DFT results

PBEsol on HSE06 geometries predicts that the mean line of the regular Hf atoms inside the amorphous HfO2 in a stack of HfO₂/SiO₂ on s-Si₀.₅Ge₀.₅(001) (pseudomorphic to Si) (remark: one small model of the interface; the alloy is an ordered stand-in; the frozen core made Hf's shifts 21% too large in test molecules) has a 1σ site-to-site variation in initial-state ΔBE(Hf 4f) of 0.19 eV.